Calculated properties

- Pca2_1 ZrO2 (100) slab in vacuum (6 cation layers), Zn-doped in the second cation plane, 1 Zr replaced and 1 O removed per 1×2 cell of 51 Å², no adsorbates, polar axis c: r2SCAN+rVV10 (remark: not checked against measurements) mean change on doping in the bond vectors of cation layer 1 (counted from the face near the dopants) 0.60 Å, mean change on doping in the bond vectors of cation layer 2 (counted from the face near the dopants) 0.59 Å, mean change on doping in the bond vectors of cation layer 3 (counted from the face near the dopants) 0.21 Å, mean change on doping in the bond vectors of cation layer 4 (counted from the face near the dopants) 0.10 Å, mean change on doping in the bond vectors of cation layer 5 (counted from the face near the dopants) 0.08 Å, mean change on doping in the bond vectors of cation layer 6 (counted from the face near the dopants) 0.05 Å
- a free-standing (0001) film of 7 cation layers cut from α (corundum, R-3c) Al2O3, indexed on a 4.8 × 4.8 × 13.0 Å cell, 2×2 cell, bare, doped with 1 Y for Al per 78 Å² cell, dopants in the second cation layer: r2SCAN+rVV10 (remark: not checked against measurements) mean change on doping in the bond vectors of cation layer 1 (counted from the face near the dopants) 0.12 Å, mean change on doping in the bond vectors of cation layer 2 (counted from the face near the dopants) 0.07 Å, mean change on doping in the bond vectors of cation layer 3 (counted from the face near the dopants) 0.03 Å, mean change on doping in the bond vectors of cation layer 4 (counted from the face near the dopants) 0.01 Å, mean change on doping in the bond vectors of cation layer 5 (counted from the face near the dopants) 0.00 Å, mean change on doping in the bond vectors of cation layer 6 (counted from the face near the dopants) 0.00 Å
- a free-standing (100) film of 6 cation layers cut from polar orthorhombic (Pca21) ZrO2, polar axis c, 1×2 cell, bare, doped with 2 Sm for Zr and 1 O vacancy per 51 Å² cell, dopants in the second cation layer: r2SCAN+rVV10 (remark: not checked against measurements) mean change on doping in the bond vectors of cation layer 1 (counted from the face near the dopants) 0.42 Å, mean change on doping in the bond vectors of cation layer 2 (counted from the face near the dopants) 0.36 Å, mean change on doping in the bond vectors of cation layer 3 (counted from the face near the dopants) 0.14 Å, mean change on doping in the bond vectors of cation layer 4 (counted from the face near the dopants) 0.04 Å, mean change on doping in the bond vectors of cation layer 5 (counted from the face near the dopants) 0.02 Å, mean change on doping in the bond vectors of cation layer 6 (counted from the face near the dopants) 0.01 Å
- freestanding (110)-oriented rutile TiO2 (P42/mnm) film 6 cation layers thick, Zn-doped on Ti sites in a 2×1 cell, 1 Zn and 1 O vacancy per 38 Å² cell, bare, dopants in the outermost cation layer: r2SCAN+rVV10 (remark: not checked against measurements) mean change on doping in the bond vectors of cation layer 1 (counted from the face near the dopants) 0.44 Å, mean change on doping in the bond vectors of cation layer 2 (counted from the face near the dopants) 0.14 Å, mean change on doping in the bond vectors of cation layer 3 (counted from the face near the dopants) 0.08 Å, mean change on doping in the bond vectors of cation layer 4 (counted from the face near the dopants) 0.04 Å, mean change on doping in the bond vectors of cation layer 5 (counted from the face near the dopants) 0.02 Å, mean change on doping in the bond vectors of cation layer 6 (counted from the face near the dopants) 0.01 Å
- unsupported (-111) nanosheet comprising 6 cationic layers of m-HfO2 (P21/c), bare, Ta_Hf (1) and N_O (1) per 44 Å² cell, both in the first subsurface cation layer: r2SCAN+rVV10 (remark: not checked against measurements) mean change on doping in the bond vectors of cation layer 1 (counted from the face near the dopants) 0.07 Å, mean change on doping in the bond vectors of cation layer 2 (counted from the face near the dopants) 0.09 Å, mean change on doping in the bond vectors of cation layer 3 (counted from the face near the dopants) 0.04 Å, mean change on doping in the bond vectors of cation layer 4 (counted from the face near the dopants) 0.02 Å, mean change on doping in the bond vectors of cation layer 5 (counted from the face near the dopants) 0.01 Å, mean change on doping in the bond vectors of cation layer 6 (counted from the face near the dopants) 0.01 Å
- a free-standing (001) film of 6 cation layers cut from antipolar orthorhombic (Pbca) Hf0.5Zr0.5O2, indexed on a 10.0 × 5.2 × 5.1 Å cell, Hf and Zr in alternate planes, bare, doped with 2 N for O and 1 O vacancy per 53 Å² cell, dopants in the second cation layer: r2SCAN+rVV10 (remark: not checked against measurements; includes a lasting rearrangement of the host; includes a move of the O vacancy to the surface) mean change on doping in the bond vectors of cation layer 1 (counted from the face near the dopants) 0.78 Å, mean change on doping in the bond vectors of cation layer 2 (counted from the face near the dopants) 0.85 Å, mean change on doping in the bond vectors of cation layer 3 (counted from the face near the dopants) 0.37 Å, mean change on doping in the bond vectors of cation layer 4 (counted from the face near the dopants) 0.06 Å, mean change on doping in the bond vectors of cation layer 5 (counted from the face near the dopants) 0.03 Å, mean change on doping in the bond vectors of cation layer 6 (counted from the face near the dopants) 0.02 Å
- unsupported (-111) nanosheet comprising 6 cationic layers of m-ZrO2 (P21/c), 2 substitutional La (surface-layer Zr site) and 1 V_O per 44 Å² supercell, clean slab: r2SCAN+rVV10 (remark: not checked against measurements) mean change on doping in the bond vectors of cation layer 1 (counted from the face near the dopants) 0.54 Å, mean change on doping in the bond vectors of cation layer 2 (counted from the face near the dopants) 0.09 Å, mean change on doping in the bond vectors of cation layer 3 (counted from the face near the dopants) 0.02 Å, mean change on doping in the bond vectors of cation layer 4 (counted from the face near the dopants) 0.01 Å, mean change on doping in the bond vectors of cation layer 5 (counted from the face near the dopants) 0.00 Å, mean change on doping in the bond vectors of cation layer 6 (counted from the face near the dopants) 0.00 Å
- Pca2_1 Hf0.5Zr0.5O2 (111) slab in vacuum (6 cation layers), polar axis c, Hf and Zr in alternate planes, with 1 × (OH⁻ added on the positive face and H⁺ added on the negative face), doped with 1 Ge for Hf per 45 Å² cell, dopants in the middle layers: r2SCAN+rVV10 (remark: not checked against measurements) mean change on doping in the bond vectors of cation layer 1 (counted from the polarization's positive face) 0.01 Å, mean change on doping in the bond vectors of cation layer 2 (counted from the polarization's positive face) 0.02 Å, mean change on doping in the bond vectors of cation layer 3 (counted from the polarization's positive face) 0.08 Å, mean change on doping in the bond vectors of cation layer 4 (counted from the polarization's positive face) 0.22 Å, mean change on doping in the bond vectors of cation layer 5 (counted from the polarization's positive face) 0.08 Å, mean change on doping in the bond vectors of cation layer 6 (counted from the polarization's positive face) 0.02 Å
- Pca2_1 ZrO2 (100) slab in vacuum (6 cation layers), Sc-doped in the second cation plane, 2 Zr replaced and 1 O removed per 1×2 cell of 51 Å², no adsorbates, polar axis c: r2SCAN+rVV10 (remark: not checked against measurements; includes a move of the O vacancy to the surface) mean change on doping in the bond vectors of cation layer 1 (counted from the face near the dopants) 0.57 Å, mean change on doping in the bond vectors of cation layer 2 (counted from the face near the dopants) 0.38 Å, mean change on doping in the bond vectors of cation layer 3 (counted from the face near the dopants) 0.12 Å, mean change on doping in the bond vectors of cation layer 4 (counted from the face near the dopants) 0.04 Å, mean change on doping in the bond vectors of cation layer 5 (counted from the face near the dopants) 0.02 Å, mean change on doping in the bond vectors of cation layer 6 (counted from the face near the dopants) 0.01 Å
- Pca2_1 ZrO2 (001) slab in vacuum (6 cation layers), c-axis polarization, (1×2) surface cell, passivated with 2 OH⁻ at the positive polar face and 2 H⁺ at the negative polar face, 1 Al on Zr sites plus 1 F on O sites in a 53 Å² cell, dopants in the top cation layer at the positive polar face: r2SCAN+rVV10 (remark: not checked against measurements) mean change on doping in the bond vectors of cation layer 1 (counted from the polarization's positive face) 0.17 Å, mean change on doping in the bond vectors of cation layer 2 (counted from the polarization's positive face) 0.07 Å, mean change on doping in the bond vectors of cation layer 3 (counted from the polarization's positive face) 0.02 Å, mean change on doping in the bond vectors of cation layer 4 (counted from the polarization's positive face) 0.01 Å, mean change on doping in the bond vectors of cation layer 5 (counted from the polarization's positive face) 0.00 Å, mean change on doping in the bond vectors of cation layer 6 (counted from the polarization's positive face) 0.00 Å
- Pca2_1 HfO2 (111) slab in vacuum (6 cation layers), polar axis c, OH⁻ and H⁺ added on the positive and negative faces (1 × each), co-doped 2 Y for Hf and 1 O vacancy per 45 Å² cell, dopants in the positive face's top cation layer: r2SCAN+rVV10 (remark: not checked against measurements; includes a lasting rearrangement of the host) mean change on doping in the bond vectors of cation layer 1 (counted from the polarization's positive face) 0.51 Å, mean change on doping in the bond vectors of cation layer 2 (counted from the polarization's positive face) 0.10 Å, mean change on doping in the bond vectors of cation layer 3 (counted from the polarization's positive face) 0.02 Å, mean change on doping in the bond vectors of cation layer 4 (counted from the polarization's positive face) 0.01 Å, mean change on doping in the bond vectors of cation layer 5 (counted from the polarization's positive face) 0.00 Å, mean change on doping in the bond vectors of cation layer 6 (counted from the polarization's positive face) 0.00 Å
- unsupported (-111) nanosheet comprising 6 cationic layers of m-Hf0.5Zr0.5O2 (P21/c), Hf and Zr in alternate planes, with 2 H2O taken up on each face, doped with 1 Sr for Hf and 1 O vacancy per 44 Å² cell, dopants in the middle layers: r2SCAN+rVV10 (remark: not checked against measurements; sensitive to the arrangement of H) mean change on doping in the bond vectors of cation layer 1 (counted from the face with the higher vacuum level before doping) 0.08 Å, mean change on doping in the bond vectors of cation layer 2 (counted from the face with the higher vacuum level before doping) 0.16 Å, mean change on doping in the bond vectors of cation layer 3 (counted from the face with the higher vacuum level before doping) 0.55 Å, mean change on doping in the bond vectors of cation layer 4 (counted from the face with the higher vacuum level before doping) 0.12 Å, mean change on doping in the bond vectors of cation layer 5 (counted from the face with the higher vacuum level before doping) 0.02 Å, mean change on doping in the bond vectors of cation layer 6 (counted from the face with the higher vacuum level before doping) 0.01 Å